First-principles data

Ti4BN3 [Pm-3m] (on the lattice of Zr4BN3) was studied in LAK, where its calculated energy band gap equals 0.00 eV.
Within r²SCAN, YbNi2Si2 [I4/mmm] (remark: without LO-TO splitting) is found to have a highest phonon wavenumber at q = 0 (without LO–TO splitting) of 378 1/cm.